At the r²SCAN+rVV10//rev-vdW-DF2 level, the reaction MoH2(Cp)* → MoH(Cp)* + H* on Mo(111) (remark: the same calculation in rev-vdW-DF2 missed its lab check) shows an Ea from the adsorbed reactant of 0.14 eV.
At the HSE06 (partly with r²SCAN force constants) + T-matrix and Boltzmann transport level, a Gd-on-C substitution in 3C-silicon carbide (charge +3, Gd relaxed off the site, no free-carrier scattering, 1e20 defects/cm³) (remark: the same calculation in r2SCAN missed its lab check on dopants that give free carriers; from a small supercell, whose images affect the defect strongly) shows an avg. phonon-defect scattering rate (ΔM only, f = 2 THz) of 2.6 ns⁻¹, an avg. phonon-defect scattering rate (ΔM only, f = 3 THz) of 27 ns⁻¹, an avg. phonon-defect scattering rate (ΔM only, f = 4 THz) of 340 ns⁻¹, an avg. phonon-defect scattering rate (ΔM only, f = 6 THz) of 180 ns⁻¹, an avg. phonon-defect scattering rate (ΔM only, f = 8 THz) of 72 ns⁻¹ and an avg. phonon-defect scattering rate (ΔM only, f = 12 THz) of 76 ns⁻¹.
At the r²SCAN with semicore states level, an O atom (bonded to 1 Ga and 2 Zn at 1.81 to 1.93 Å) in a-InGaZnO4 (low density, 4.75 g/cc) (defect-free, quenched sample 8) (remark: such values missed their lab check; a learned potential made the glass) shows an oxygen-17 quadrupolar coupling C_Q of 5.25 MHz.
At the LC-ωPBE-D3(BJ)/SMD//B3LYP-D4 level, the aqueous oxidation of the Si-Si bond of Si(OH)-Si across the dimer of a nine-atom cage cut from Si(100) and capped with H (a cluster model of silicon) by H2O2 (3 further explicit waters, etchant at 1 mol/L, multistep oxidation) (remark: this method missed its lab check) shows a Δ‡G at 25 °C (greatest increase from the reactants or any preceding local minimum) of 109.7 kJ mol⁻¹ and a log10 of the Eyring rate constant per bond (s⁻¹) at 25 °C and 1 M etchant of -6.4.
At the PBE0-D3(BJ)//ωB97X-D3(BJ) level, the reactant complex of the gas-phase ligand exchange Al(CH3CH(CH3)O)(CH3)2 + SiH3N(CH3)2 → Al(N(CH3)2)(CH3)2 + SiH3OCH(CH3)2 (singlet) (remark: not checked against measurements) shows a ΔH(298 K) relative to separated reactants of -108.4 kJ mol⁻¹.
According to r²SCAN+rVV10, Mo(CO)6 adsorbed on a full inhibitor layer of 1,2,4-triazole (bound by triazole + NH2* → C2H2N3* + NH3; 3.4 per nm²), less one molecule per cell, on amorphous Si3N4 with 4.3×10¹⁴ cm⁻² NH2 and 4.3×10¹⁴ cm⁻² NH (1.16 nm² cell) (remark: one patch of a glass that a learned potential made; the slab has a lower form) has a shortest adsorbate–surface O–H distance (O of the adsorbate, H of the surface) of 2.37 Å, a z(Mo, precursor) − z(top heavy atom, undisturbed layer) of 1.2 Å and a total Bader charge of the adsorbed molecule of -0.03 e.
According to DD-RSH-CAM, interstitial Cl in rocksalt magnesia (remark: a lower state may be missing; the guest may have taken a host atom's site; a further charge may be stable; this method missed its lab check) has a most positive thermodynamically stable charge state of 1 e.
At the PBEsol ΔSCF on r²SCAN+rVV10 geometries level, a surface Hf atom (bonded to 6 O, and to F of the adsorbate; 1.5 Å below the adsorbate-free surface's top heavy atom; one of 3 alike) beside the adsorbed product of the step O-H* + MoF6 → O-MoF5* + HF on hydroxylated m-HfO2(-111) with terminal and bridging OH coverages of 2.3 and 2.3 nm⁻² (coverage 0.76 per nm²) (remark: its lab check passed, but had no case like this; the product may have lower forms; less sure for a transition metal in a compound) shows a Hf 4f7/2 core-level shift with respect to the substrate line of 0.32 eV.
At the ωB97X-D3(BJ) level, gaseous MoBr2(CO)3 (name: dibromotricarbonylmolybdenum) (remark: a ground state's spin is unsure) shows a min. Mo-Br distance (centre to ligand) of 2.427 Å, a longest center-to-ligand Mo–Br distance of 2.473 Å, a min. Mo-C distance (centre to ligand) of 1.979 Å, a longest center-to-ligand Mo–C distance of 2.000 Å, a Br-Mo-Br bond angle of 124 ° and a minimum Br-Mo-C angle of 84 °.
According to transition-state theory on optB88-vdW//r²SCAN+rVV10, the reaction [C6H5N]H* + Hf(OtBu)4 → [C6H5N]Hf(OtBu)3* + tBuOH (Hf(OtBu)4 = tetrakis(tert-butoxo)hafnium) at a full inhibitor layer of aniline (bound by aniline → C6H6N* + ½ H2; 1.9 per nm²) on clean ruthenium (0001) surface (1.57 nm² cell, gas at 10 Pa) (remark: not checked against measurements; with estimated vibrations) has a log10(net TOF / s⁻¹) at 150 °C, without competing reactions of 1.2, a log10(net TOF / s⁻¹) at 250 °C, without competing reactions of 0.6 and a log10(net TOF / s⁻¹) at 350 °C, without competing reactions of -0.1.
According to transition-state theory on HSE06-D3(BJ)//r²SCAN+rVV10, the reaction [C6H4N3]* + MoO2Cl2 → Cl* + [C6H4N3]MoO2Cl at a full inhibitor layer of benzotriazole (bound by benzotriazole + OH* → C6H4N3* + H2O; 3.6 per nm²), less one molecule per cell, on amorphous Al2O3 with 7.2 OH per nm² (1.11 nm² cell, gas at 10 Pa) (remark: not checked against measurements; from a constrained structure, not a true saddle; one patch of a glass that a learned potential made; the slab has a lower form; with estimated vibrations) has a log10(net TOF / s⁻¹) at 250 °C, without competing reactions of -7.0, a log10(net TOF / s⁻¹) at 400 °C, without competing reactions of -5.7 and a log10(net TOF / s⁻¹) at 550 °C, without competing reactions of -4.9.
According to B2GP-PLYP-D3(BJ)//ωB97X-D3(BJ), gaseous MoHF4 (name: tetrafluorohydridomolybdenum) (remark: not checked against measurements; lacks the spin-orbit correction) has an AIE (cation rearranges) of 9.36 eV.
According to harmonic transition-state theory on r²SCAN+rVV10//rev-vdW-DF2, the reaction cyclo[CH(SiI3)CHCHCHCH]* → cyclo[CH(SiI2)CHCHCHCH]* + I* on Si-terminated NiSi2(111) (remark: the same calculation in rev-vdW-DF2 missed its lab check on barriers) has a lg(k_fwd/s⁻¹) at 200 °C of 3.3, a lg(k_fwd/s⁻¹) at 300 °C of 5.0, a lg(k_fwd/s⁻¹) at 400 °C of 6.2, a log10 of the reverse reaction rate per site in s⁻¹ at unit coverages and 300 °C of -4.8 and a base-10 logarithm of the reactive sticking coefficient at 300 °C of -0.1.
At the transition-state theory on rev-vdW-DF2//r²SCAN+rVV10 level, the reaction [C4H9O3P]H* + HfCp(NMe2)3 → [C4H9O3P]Hf(C5H5)(NMe2)2* + HNMe2 (HfCp(NMe2)3 = (cyclopentadienyl)tris(dimethylamido)hafnium) at a full inhibitor layer of butylphosphonic acid (bound by BuPO3H2 + OH* → PC4H10O3* + H2O; 3.4 per nm²), less one molecule per cell, on a-SiO2 (4.1 OH/nm²) (1.45 nm² cell, gas at 10 Pa) (remark: not checked against measurements; an upper limit; one patch of a glass that a learned potential made; the slab has a lower form; with estimated vibrations) shows a log10(net TOF / s⁻¹) at 150 °C, without competing reactions of 4.1, a log10(net TOF / s⁻¹) at 250 °C, without competing reactions of 4.1 and a log10(net TOF / s⁻¹) at 350 °C, without competing reactions of 4.0.
According to r²SCAN+rVV10, wz-GaN with O impurities on 6.25% of anion lattice sites, compensated by vacancies on 2.08% of cation lattice sites (stress-free, Ga47N45O3 cell) has a calculated density of 6.058 g/cm³, an effective polar phonon frequency normal to the c axis of 553 cm-1 and an effective IR-active phonon frequency for E ∥ c of 519 cm-1.
According to PBE0-D3(BJ) on r²SCAN+rVV10 geometries, the reaction Si-H + H2 → Si-H + H2 of one molecule with one Si-H bond in hydrogenated amorphous silicon carbonitride (SiCN:H) with 39% H (modelled as Si36N22C28H54) (at one 1.5 Å bond picked as typical, with the attacked Si bonded to 1 H, 1 N and 2 C, and the leaving H to 1 Si) (remark: the same calculation in r2SCAN+rVV10 missed its lab check on reaction energies; the glass is a bond-switching model; an exchange, so it measures only a rearrangement of the glass) has an E_products − E_reactants (free molecule and empty glass as reactants, byproduct removed to the gas phase) of 0.00 eV.